Sc4Zn3AgSn4 in Imm2 | r2SCAN+D3(BJ) | volume: 20 Å³/atom
downeyite (selenium(IV) oxide), shear strain of +1.5% between the [110] and [001] directions | r2SCAN+D3(BJ) (remark: without LO-TO splitting) | highest zone-center phonon: 943 cm-1
Rh4NiAu in P4/mmm | LDA (VWN) | calculated band gap: 0.0 eV
CsCuSe in Cmcm, +2.4% uniaxial strain along [100] | DFT-r2SCAN | energy relative to the unstrained cell: 1.142 meV/atom | uniaxial stress, positive in tension: 0.418 GPa
Cs2LiLuCl6 in Fm-3m | DFT-r2SCAN | volume: 28 Å³/atom
CdSb2 in I4122 | PET-OMat-S (machine-learned potential) | volume: 33 Å³/atom
V2SSe2Te in P3m1 | DFT-r2SCAN | density of states within about 0.2 eV of the Fermi level: 0.545 states/eV per atom | spin polarisation near the Fermi level: 80.44 % | largest spin moment on one atom: 1.420 μB
Cd2AsI in I-42d, at a pressure of 1 GPa | CAM-B3LYP | lowest optical phonon at the zone centre (negative if imaginary): 30.39 cm⁻¹
Fe2PdAl3 in P-3m1 | EAM (force field) | volume: 14 Å³/atom
La2NiZn in Amm2 | DFT-HSE06 (remark: without LO-TO splitting) | highest zone-center phonon: 178 cm-1
Li3BrICl in Cc, +0.75% biaxial strain in the (100) plane | r2SCANh | calculated smallest direct gap: 5.647 eV
CsRbHgGeSe4 in I-4 | DFT (LDA) | volume: 31 Å³/atom